Simulation summary

With r2SCAN meta-GGA, we obtain for the (010) face of MgGaGeN3 (Cc) an ionization energy of 5.56 eV. Calculations on MgRh6Si4 (P-6m2) with r2SCAN meta-GGA yield a net magnetic moment of 0.00 μB/atom. Calculations on Bi7InGe6O24 (R3) with HSE06 with spin-orbit coupling yield an excess of the least direct gap over the band gap by HSE06 with spin-orbit coupling of 0.17 eV and a narrowing of HSE06's band gap by spin-orbit coupling of 0.21 eV. Calculations on Cd2Sn3O8 (C2/m) with evGW0 yield a calculated band gap of 3.48 eV.